Calculated properties

BaCaMgTe3 (space group Cmcm)
functional: PET-OMat-S (machine-learned potential)
mean atomic volume: 35.4 A^3/atom

WC-type MoP
functional: DFT-PBEsol
electronic density of states near the Fermi level (within about 0.2 eV): 0.387 states/eV per atom
mean carrier speed at the Fermi energy: 6.276 10⁵ m/s

As2La2O2PdZn (space group P-4m2), uniaxially strained by -0.8% along [100]
functional: MS-B86bl
computed E_gap: 0.00 eV

ordered SnS0.5Se1.5 (space group P-3m1), in the Pt2SSe3 lattice
functional: rVV10
remark: without LO-TO splitting
ω_max(Γ): 284 cm^-1

kesterite Cu2ZnGeS4 (space group I-4)
functional: r2SCAN+rVV10
formation energy per atom: -0.62 eV per atom

Ag2CaGeS4 (space group I222), uniaxially strained by +0.75% along [100]
functional: DFT-r2SCAN
remark: without LO-TO splitting
ω_max(Γ): 387 cm^-1

NaCaScF6 (space group P3)
functional: DFT (LDA)
remark: doubtful
average electron effective mass: 4.92 m0

AlNi4Zn3 (space group I4/mmm), 2.5 GPa
functional: DFT-r2SCAN
remark: without LO-TO splitting
ω_max(Γ): 344 cm^-1

AgAu2BaGa (space group I-4m2)
functional: DFT (LDA)
electronic density of states near the Fermi level (within about 0.2 eV): 0.391 states/eV per atom

Nb2RuAl3 (space group P63/mmc)
functional: DFT-PBEsol
electronic density of states near the Fermi level (within about 0.4 eV): 0.655 states/eV per atom
G_VRH: 94.45 GPa
Young's modulus (Voigt–Reuss–Hill average): 240.7 GPa
elastic stiffness c11: 293.5 GPa
elastic stiffness c12: 100.8 GPa
elastic stiffness c13: 133.4 GPa

ordered Mg0.5Cd0.5Se0.75S0.25 (space group P1)
functional: DFT-PBEsol
average electron effective mass: 0.14 m0

CrSnGe (space group I4mm)
functional: DFT-HSE06
maximum zone-centre vibrational frequency of the computational cell: 302.8 cm^-1
energy relative to the composition-weighted average of CrSn2 and CrGe2 in their I4/mmm forms: 22.25 meV atom⁻¹

H6LaRh (space group R-3m)
functional: DFT-PBEsol
formation energy per atom: -0.52 eV per atom

Ga2Ni2Si (space group C2/m)
functional: DFT-PBEsol
electronic density of states near the Fermi level (within about 0.4 eV): 0.279 states/eV per atom
maximum zone-centre vibrational frequency of the computational cell: 378.8 cm^-1

CaO3V (space group Cmcm)
functional: DFT (LDA)
mean atomic volume: 16.1 A^3/atom

LaSc2RhZn2 (space group I4mm)
functional: HISS+SOC
computed E_gap: 0.00 eV

ClCs2O6Sc (space group Fm-3m)
functional: MACE-MPA-0 (machine-learned potential)
mean atomic volume: 15.5 A^3/atom

HfZrPtS6 (space group P3m1)
functional: GLLB-SC
average electron effective mass: 0.69 m0

CuNb5 (space group Cmmm)
functional: DFT-HSE06
lowest zone-centre optic mode frequency (negative when imaginary): 111.0 cm^-1

BiCa2OSbSr2 (space group I4mm)
functional: MS-PBEl
computed E_gap: 1.05 eV

K2HfWO6 (space group Fm-3m)
functional: r2SCAN50
mean atomic volume: 12.5 A^3/atom

BLi2N2Na (space group I4/mmm)
functional: DFT-PBEsol
average electron effective mass: 0.49 m0

CoCu3 (space group R-3m)
functional: DFT (LDA)
magnetization M: 0.34 μB/atom

Cu2In2B (space group Immm)
functional: PET-MAD-S 1.6 (machine-learned potential)
incompressibility: 84 GPa